Simulation summary

r²SCAN+U predicts that Ni3CoF8 (No. 21) has an average cobalt spin moment with its induced spin polarisation included of 3 μ_B. r²SCAN+U gives LuCrO4 (No. 98) an average chromium spin moment with its induced spin polarisation included of 1 μ_B. r²SCAN+U gives EuMg2Sb2 (No. 164) an average europium spin moment with its induced spin polarisation included of 6.98 μ_B. r²SCAN gives La2Fe2Si2B (C2/m) (remark: With all its spins parallel, the crystal lies 47 meV per spin above this order in r2SCAN, which is far less than in the model. So its spins don't follow the model, and none of these values can be relied on) an average iron spin moment with its induced spin polarisation included of 1.01 μ_B. r²SCAN predicts that PdAuF6 (No. 2) has an average gold spin moment with its induced spin polarisation included of 1 μ_B. r²SCAN predicts that SrNbSi2O7 (No. 5) has an average niobium spin moment with its induced spin polarisation included of 1 μ_B. r²SCAN+U gives FePdPt2O6 (No. 65) an average iron spin moment with its induced spin polarisation included of 4 μ_B. r²SCAN predicts that TiCo2Pt (No. 123) has an average cobalt spin moment with its induced spin polarisation included of 0.92 μ_B. r²SCAN predicts that Co2AuZn3 (No. 65) has an average cobalt spin moment with its induced spin polarisation included of 1.51 μ_B. r²SCAN+U gives melilite-type Sr2MnSi2O7 an average manganese spin moment with its induced spin polarisation included of 5 μ_B. r²SCAN+U predicts that InCr2VO6 (No. 146) has an average vanadium spin moment with its induced spin polarisation included of 2 μ_B. r²SCAN gives CaTiOsO6 (No. 5) an average osmium spin moment with its induced spin polarisation included of 2 μ_B. r²SCAN gives BaMnIrO6 (P312) an average manganese spin moment with its induced spin polarisation included of 2.71 μ_B and an average iridium spin moment with its induced spin polarisation included of 2.68 μ_B. r²SCAN gives LaMn4Al8 (No. 139) (remark: With all its spins parallel, the crystal lies 9.5 meV per spin above this order in r2SCAN, which is far less than in the model. So its spins don't follow the model, and none of these values can be relied on) an average manganese spin moment with its induced spin polarisation included of 2.8 μ_B. r²SCAN predicts that CrSiS3 (No. 148) has an average chromium spin moment with its induced spin polarisation included of 2.9 μ_B. r²SCAN gives Mg2Sc3CrS8 (R-3m) an average chromium spin moment with its induced spin polarisation included of 3 μ_B.